Simulation summary

[PBEsol] monoclinic MnRh2TeO8 (P2/m), neutral helium in an interstitial position (He_i), 24-atom cell, from the pure elements (remark: doubtful): formation energy E_f = 1.65 eV